Calculated properties

[DD-RSH-CAM with spin-orbit coupling] CO3Sr (space group P-62m): calculated DD-RSH-CAM minimum direct gap minus fundamental gap = 0.05 eV
[DD-RSH-CAM] AlO4P (space group I-43m): calculated DD-RSH-CAM minimum direct gap minus fundamental gap = 0.00 eV
[DD-RSH-CAM with spin-orbit coupling] BaCl2 (space group I41/amd): calculated DD-RSH-CAM minimum direct gap minus fundamental gap = 0.00 eV
[DD-RSH-CAM with spin-orbit coupling] FNbO2 (space group R-3m): calculated DD-RSH-CAM minimum direct gap minus fundamental gap = 0.00 eV
[DD-RSH-CAM with spin-orbit coupling] scheelite-type AsO4Y: calculated DD-RSH-CAM minimum direct gap minus fundamental gap = 0.00 eV
[DD-RSH-CAM with spin-orbit coupling] F3La (space group Fm-3m): calculated DD-RSH-CAM minimum direct gap minus fundamental gap = 0.00 eV
[DD-RSH-CAM with spin-orbit coupling] ilmenite-type MgO3Sn: calculated DD-RSH-CAM minimum direct gap minus fundamental gap = 0.23 eV